Relaxed structures from a DFT study of the etch step (*C)SiF3 + HF(g) + H2O(g) → *CH + H2O(g) + SiF4(g) (HF breaking the last Si-C back bond, with H2O as the proton's relay; once the site has reacted with 2 HF) on 4H-SiC(0001), with one H on each top Si atom

They can include metastable forms, forms that only their symmetry keeps from distorting, and reference structures, such as a clean host or a free molecule. Many lattices were held, and may come from another functional. Learned potentials proposed many of the starting structures, and made any amorphous part.

A slab (48 C, 4 F, 28 H, 1 O and 48 Si atoms), relaxed in r2SCAN+rVV10 with the first 36 atoms held:
129
Lattice="10.6518 0 0 -5.3259 9.2248 0 0 0 27.5" pbc="T T F"
H 0 0 6
H 5.326 0 6
H 2.663 1.537 6
H 7.989 1.537 6
H 0 3.075 6
H 5.326 3.075 6
H -2.663 4.612 6
H 2.663 4.612 6
H 0 6.15 6
H 5.326 6.15 6
H -2.663 7.687 6
H 2.663 7.687 6
C 0 0 7.098
C 5.326 0 7.098
C 2.663 1.537 7.098
C 7.989 1.537 7.098
C 0 3.075 7.098
C 5.326 3.075 7.098
C -2.663 4.612 7.098
C 2.663 4.612 7.098
C 0 6.15 7.098
C 5.326 6.15 7.098
C -2.663 7.687 7.098
C 2.663 7.687 7.098
Si 3.551 0 7.729
Si 8.877 0 7.729
Si 0.888 1.537 7.729
Si 6.214 1.537 7.729
Si -1.775 3.075 7.729
Si 3.551 3.075 7.729
Si 0.888 4.612 7.729
Si 6.213 4.612 7.729
Si -1.775 6.15 7.729
Si 3.551 6.15 7.729
Si -4.438 7.687 7.729
Si 0.888 7.687 7.729
C 8.876 0.004 9.606
C 0.884 1.54 9.605
C 6.211 1.537 9.609
C -1.78 3.083 9.625
C 3.55 3.073 9.605
C 0.889 4.614 9.609
C 6.218 4.615 9.627
C -1.779 6.147 9.628
C 3.564 6.151 9.623
C -4.438 7.688 9.624
C 0.89 7.687 9.604
C -1.782 9.214 9.623
Si -0.004 0.006 10.236
Si 2.658 1.537 10.229
Si 7.986 1.538 10.238
Si 0 3.077 10.238
Si 5.323 3.073 10.236
Si 2.666 4.611 10.233
Si 0.003 6.152 10.237
Si 2.665 7.691 10.23
Si 0 9.221 10.233
Si -2.666 4.618 10.28
Si 5.343 6.151 10.27
Si -2.672 7.673 10.27
C -0.007 0.011 12.111
C 2.654 1.538 12.098
C 7.984 1.536 12.112
C 0.003 3.078 12.112
C 5.317 3.071 12.107
C 2.667 4.612 12.105
C 0.008 6.155 12.107
C 2.667 7.695 12.099
C -0.002 9.22 12.105
C -2.66 4.607 12.209
C 5.35 6.152 12.186
C -2.675 7.666 12.187
Si 1.763 0.015 12.744
Si 7.097 0.001 12.743
Si 4.425 1.528 12.726
Si 1.776 3.08 12.741
Si 1.789 6.158 12.729
Si 4.43 7.707 12.747
Si -0.895 1.55 12.753
Si 7.079 3.048 12.769
Si -0.853 4.618 12.769
Si 4.434 4.604 12.755
Si -0.876 7.687 12.758
Si -3.535 6.123 12.901
C 7.081 0.008 14.627
C 1.742 0.065 14.617
C 4.394 1.517 14.592
C -0.905 1.567 14.644
C 6.997 2.964 14.641
C 1.779 3.096 14.627
C -0.739 4.646 14.638
C 4.425 4.613 14.632
C 1.815 6.179 14.596
C -0.879 7.698 14.634
C 4.397 7.75 14.618
H 7.463 3.877 14.992
H -1.762 4.698 14.99
C -3.616 6.263 15.02
Si 2.649 1.571 15.231
Si 2.648 4.635 15.242
Si 2.638 7.718 15.246
Si -0.019 0.032 15.251
Si 5.316 0.024 15.25
Si 7.974 1.52 15.278
Si 5.239 3.032 15.262
Si 0.02 3.079 15.275
Si 0.08 6.2 15.275
Si 5.161 6.208 15.277
Si -2.626 7.856 15.274
H 0.001 0.007 16.742
H 5.313 0.057 16.734
H 2.657 1.56 16.723
H 5.051 2.908 16.723
H 2.629 4.647 16.73
H 4.887 6.17 16.736
H 0.268 6.288 16.733
H 2.644 7.706 16.733
H -2.449 8.078 16.732
H 7.995 1.495 16.765
H 0.036 3.044 16.762
Si 7.368 5.68 16.772
F 6.738 4.298 17.202
F -1.778 5.491 17.195
F -3.847 6.674 17.889
F -0.216 7.769 18.766
H 2.654 0.376 19.05
H -3.149 8.142 19.057
H -1.041 8.154 19.052
O -2.492 8.739 19.44
